- P2<sub>1</sub>3 CoSi(111) on a P6<sub>3</sub>22 SrTa<sub>4</sub>O<sub>11</sub>(11-20) substrate: r2SCAN+rVV10 (remark: this method failed a lab check: work of separation) work of separation (WoS) 1.21 J/m²
- TiTaFe2Ir2Al2 (P-4m2): DFT (r2SCAN) asymmetry parameter of the electric field gradient at Ta 0.42
- As<sub>2</sub>La<sub>6</sub>Pt (P-62m, No. 189): r2SCAN+rVV10 electric field gradient V<sub>zz</sub> at As 0.37 ×10²¹ V/m², asymmetry parameter of the electric field gradient at As 0.08, size of the As NMR quadrupolar coupling C<sub>Q</sub> 2.79 MHz, highest As NQR frequency 1.40 MHz
- CrFeGeMn (I-4m2, No. 119): DFT (r2SCAN) number of electrons in occupied 4s states per Ge atom 1.4, centre of gravity of the occupied Ge 4s states with respect to the Fermi energy -9.68 eV, number of electrons in occupied 4p states per Ge atom 3.5, centre of gravity of the occupied Ge 4p states with respect to the Fermi energy -4.00 eV
- calcium titanium phosphate (R-3, No. 148), at 300 K: DFT (r2SCAN) median phonon mean free path for heat conduction 3.2 nm, median relaxation time τ of the heat carriers 1.4 ps
- Ir<sub>3</sub>La<sub>7</sub> (P6<sub>3</sub>mc, No. 186): DFT (r2SCAN) electric field gradient V<sub>zz</sub> at Ir -23.9 ×10²¹ V/m², asymmetry parameter of the electric field gradient at Ir 0.89, size of the Ir NMR quadrupolar coupling C<sub>Q</sub> 471 MHz, highest Ir NQR frequency 265 MHz
- InNiY<sub>4</sub> (F-43m, No. 216): DFT (r2SCAN) number of electrons outside the atoms per formula unit 0.28
- La6Ge2C (P21/c): DFT (r2SCAN) electric field gradient V<sub>zz</sub> at Ge -4.34 ×10²¹ V/m², asymmetry parameter of the electric field gradient at Ge 0.61, size of the Ge NMR quadrupolar coupling C<sub>Q</sub> 20.6 MHz, highest Ge NQR frequency 3.32 MHz, electric field gradient V<sub>zz</sub> at C -0.42 ×10²¹ V/m², asymmetry parameter of the electric field gradient at C 0.70